Simulation summary

According to r²SCAN+rVV10, the reaction butanal → C4H7O* + H* (as an enolate) on amorphous MoO3 with 4.1 OH per nm² (a model of molybdenum's native oxide) (1.46 nm² cell) (remark: one patch of a glass that a learned potential made) has a H–O separation at the saddle point for the bond that forms of 1.43 angstrom, an O–Mo separation at the saddle point for the bond that forms of 1.99 angstrom, a d$_{TS}$(C–H) of the bond cleaved in the reaction of 1.33 angstrom and a minimum possible magnitude of the transition state's imaginary frequency of 1001 1/cm. At the r²SCAN+rVV10 level, the reaction Ru(EtCp)(dmpd) → C14H19Ru* + H* (by C-H scission; Ru(EtCp)(dmpd) = (2,4-dimethylpentadienyl)(ethylcyclopentadienyl)ruthenium) on Cu$_2$O(100) with 5.6×10¹⁴ cm⁻² bridging OH (copper native oxide model) (1.43 nm² cell) shows a H–O separation at the saddle point for the bond that forms of 1.34 angstrom, a C–Cu separation at the saddle point for the bond that forms of 1.94 angstrom, a d$_{TS}$(C–H) of the bond cleaved in the reaction of 1.34 angstrom and a minimum possible magnitude of the transition state's imaginary frequency of 896 1/cm. According to r²SCAN+rVV10, the reaction N-H* + RuO4 → N-RuO3(OH)* on a-Si$_3$N$_4$ with 4.3 NH$_2$/nm² and 4.3 NH/nm² (1.16 nm² cell) (remark: one patch of a glass that a learned potential made; the slab has a lower form) has a H–O separation at the saddle point for the bond that forms of 1.19 angstrom, a Ru–N separation at the saddle point for the bond that forms of 2.30 angstrom, a d$_{TS}$(N–H) of the bond cleaved in the reaction of 1.33 angstrom and a minimum possible magnitude of the transition state's imaginary frequency of 1430 1/cm. According to r²SCAN+rVV10, the reaction OH* + FC6H4NH2 → C6H5FN* + H2O on amorphous HfO2 with 6.7 OH per nm² (1.19 nm² cell) (remark: one patch of a glass that a learned potential made) has a H–O separation at the saddle point for the bond that forms of 1.11 angstrom, a Hf–N separation at the saddle point for the bond that forms of 2.29 angstrom, a d$_{TS}$(N–H) of the bond cleaved in the reaction of 1.44 angstrom and a minimum possible magnitude of the transition state's imaginary frequency of 363 1/cm. According to r²SCAN+rVV10, the reaction C4H12NOSi* + H2 → C4H13NOSi + H* at a full inhibitor layer of bis(dimethylamino)dimethylsilane (bound by SiMe2(NMe2)2 + H* → SiC4H12N* + C2H7N; 1.8 per nm²) on OH-terminated amorphous Al$_2$O$_3$ (7.2 OH nm⁻²) (1.11 nm² cell) (remark: an unconfirmed saddle; one patch of a glass that a learned potential made; the slab has a lower form) has a H–O separation at the saddle point for the bond that forms of 0.99 angstrom, a H–Al separation at the saddle point for the bond that forms of 1.73 angstrom, a H-H distance at the transition state, for a bond that the reaction breaks of 1.61 angstrom, a d$_{TS}$(O–Al) of the bond cleaved in the reaction of 2.08 angstrom and a minimum possible magnitude of the transition state's imaginary frequency of 76 1/cm. According to r²SCAN+rVV10, the reaction OMe* + aniline → NHPh* + MeOH on α-cristobalite SiO2(101) with 4.9 OCH3 per nm² (1.63 nm² cell) has a H–O separation at the saddle point for the bond that forms of 1.22 angstrom, a N–Si separation at the saddle point for the bond that forms of 1.90 angstrom, a d$_{TS}$(O–Si) of the bond cleaved in the reaction of 1.98 angstrom, a d$_{TS}$(H–N) of the bond cleaved in the reaction of 1.25 angstrom, a minimum possible magnitude of the transition state's imaginary frequency of 993 1/cm and a ΔE$_{ZPE}$ of the transition state with respect to the isolated reactants of -0.04 eV. At the r²SCAN+rVV10 level, the reaction OH* + BuSH → SBu* + H2O (BuSH = butanethiol) on GaN(0001) with every outermost Ga atom capped, 75% by OH and 25% by H$_2$O (1.05 nm² cell) (remark: other bonds change too; the polar slab has an unscreened field; the slab has a lower form) shows a H–O separation at the saddle point for the bond that forms of 0.99 angstrom, a Ga–S separation at the saddle point for the bond that forms of 2.92 angstrom, a d$_{TS}$(S–H) of the bond cleaved in the reaction of 1.95 angstrom, a d$_{TS}$(Ga–O) of the bond cleaved in the reaction of 2.09 angstrom, a minimum possible magnitude of the transition state's imaginary frequency of 63 1/cm and a ΔE$_{ZPE}$ of the transition state with respect to the isolated reactants of 0.04 eV. According to r²SCAN+rVV10, the reaction butanal → C4H7O* + H* (as an enolate) on amorphous WO$_3$ with 4.1 × 10¹⁴ OH/cm² (model of W native oxide) (1.46 nm² cell) (remark: one patch of a glass that a learned potential made) has a H–O separation at the saddle point for the bond that forms of 1.27 angstrom, an O–W separation at the saddle point for the bond that forms of 2.10 angstrom, a d$_{TS}$(C–H) of the bond cleaved in the reaction of 1.38 angstrom and a minimum possible magnitude of the transition state's imaginary frequency of 1125 1/cm.